PET-OMat-S (machine-learned potential) run on IrTe5 [C2/m], (010) surface, 8.1 Å film finished: specific surface energy = 0.49 J/m²
PET-OMat-S (machine-learned potential) run on TiAgAl2 [P4mm], (110) surface, 4.2 Å film finished: specific surface energy = 1.14 J/m²
r²SCAN run on Ni5Ge [Cmmm, #65], (100) face, t_film = 10.6 Å finished: specific surface energy = 2.22 J/m²
PBEsol run on iron disilicide (FeSi2) [Fm-3m, #225], (110) face, t_film = 3.8 Å finished: specific surface energy = 1.71 J/m²
PBEsol run on LaAu2ZnGa [I-4m2, #119], (100) face, t_film = 8.6 Å finished: specific surface energy = 1.14 J/m²
HISS run on TaWMo2 [Imm2, #44], (010) face, t_film = 9.0 Å (remark: doubtful: it includes the strain energy of another functional's geometry) finished: specific surface energy = 3.56 J/m²
SCAN run on Al5As3Sb2 [Imm2], (010) surface, 10.4 Å film (remark: doubtful: it includes the strain energy of another functional's geometry) finished: specific surface energy = 0.71 J/m²
r²SCAN run on AuCuSeS3 [P2_1/m, #11], (001) face, t_film = 22.9 Å finished: specific surface energy = 0.25 J/m²
r²SCAN+SOC run on CaLaZn [I4mm, #107], (100) face, t_film = 7.2 Å (remark: doubtful: it includes the strain energy of another functional's geometry) finished: specific surface energy = 0.86 J/m²
r²SCAN+rVV10 run on MnNi3 [P6_3/mmc, #194], (0001) face, t_film = 4.0 Å finished: specific surface energy = 2.37 J/m²
r²SCAN+D3(BJ) run on MgPd5Al4 [P4/mmm, #123], (110) face, t_film = 8.6 Å finished: specific surface energy = 1.70 J/m²
PBEsol run on La2Sb [Pnma, #62], (001) face, t_film = 15.7 Å finished: specific surface energy = 0.93 J/m²
r²SCAN+SOC run on Pb3S2I2 [C2/m], (001) surface, 16.2 Å film finished: specific surface energy = 0.06 J/m²
HSE06 run on LaTa2Fe3 [P4/mmm, #123], (110) face, t_film = 4.3 Å (remark: doubtful: it includes the strain energy of another functional's geometry) finished: specific surface energy = 0.88 J/m²
PET-OMAD-S (machine-learned potential) run on Ru5AuGa6 [Immm], (001) surface, 19.1 Å film finished: specific surface energy = 1.77 J/m²
HSE06 run on ZrPdAg [P6_3/mmc, #194], (11-20) face, t_film = 9.4 Å (remark: doubtful: it includes the strain energy of another functional's geometry) finished: specific surface energy = 1.43 J/m²
SevenNet-l3i5 (machine-learned potential) run on D022 TaNi3 [I4/mmm], (100) surface, 7.2 Å film finished: specific surface energy = 2.00 J/m²
PET-OMAD-S (machine-learned potential) run on RbBeCl3 [Cmc2_1, #36], (010) face, t_film = 20.6 Å finished: specific surface energy = 0.09 J/m²
PBEsol run on In2Te [C2/m, #12], (100) face, t_film = 12.5 Å finished: specific surface energy = 0.35 J/m²
PBEsol run on FrK2As [Fm-3m], (110) surface, 11.7 Å film finished: specific surface energy = 0.23 J/m²
r²SCAN+D3(BJ)-ATM run on ScAu2Zn [Fm-3m], (110) surface, 4.6 Å film finished: specific surface energy = 1.25 J/m²
r²SCAN run on Ba3In2Bi4 [C2/m, #12], (010) face, t_film = 7.4 Å finished: specific surface energy = 0.50 J/m²
r²SCAN+D4+SOC run on Rb3BAs2 [C2/c, #15], (110) face, t_film = 19.5 Å (remark: doubtful: it includes the strain energy of another functional's geometry) finished: specific surface energy = 0.26 J/m²
r²SCAN run on FeTi2Si2 [C2/m, #12], (010) face, t_film = 7.5 Å (remark: doubtful: the cells may be in different spin or electronic states, so their differences needn't come from the stated change) finished: specific surface energy = 2.39 J/m²
PBEsol run on Mg2CdN2 [I4/mmm, #139], (110) face, t_film = 4.4 Å finished: specific surface energy = 0.68 J/m²
SevenNet-l3i5 (machine-learned potential) run on TaNb8 [I4/mmm, #139], (100) face, t_film = 9.8 Å finished: specific surface energy = 2.21 J/m²
PBEsol run on AgCdGaTe3 [Cm], (010) surface, 8.9 Å film finished: specific surface energy = 0.25 J/m²
HSE06 run on Pt2Pd5 [C2/m, #12], (001) face, t_film = 12.2 Å (remark: doubtful: it includes the strain energy of another functional's geometry) finished: specific surface energy = 1.60 J/m²
r²SCAN run on Cr4ZnC2P [P-6m2, #187], (11-20) face, t_film = 4.3 Å (remark: doubtful: it includes the strain energy of another functional's geometry) finished: specific surface energy = 2.04 J/m²
r²SCAN+D3(BJ)-ATM run on AgSnBi [I4mm, #107], (100) face, t_film = 8.4 Å finished: specific surface energy = 0.58 J/m²
PBEsol run on MgGa2 [I4/mmm, #139], (110) face, t_film = 10.7 Å finished: specific surface energy = 0.65 J/m²
PBEsol run on Ga4NP3 [P3m1, #156], (11-20) face, t_film = 7.4 Å finished: specific surface energy = 0.51 J/m²